Simulation summary

## CaHOAt (C2/m), iodine substituting for astatine, substitution level 1/8
PBEsol results
lattice parameter a: 12.18 angstrom
lattice parameter b: 4.142 angstrom
lattice constant c: 7.186 angstrom
mean distance between the dopant and its 2 nearest neighbours: 2.972 angstrom
relative change in mean atomic volume: -0.597 %

## SnPt3S8 (P2/m)
HLE17 results
directional harmonic mean hole mass ⟨1/m_h*⟩⁻¹: 1.681 m₀

## potassium lanthanum sulfide (KLaS2) (R-3m), (11-20) face, thickness t = 10.6 Å
TASK results
ionization energy: 4.35 eV

## ScPdGa4 (P21/m), mercury substituting for gallium (10-fold site), substitution level 1/16
PBEsol results
near-Fermi-level density of states (DOS, window half-width ≈ 0.4 eV): 0.322 states/eV per atom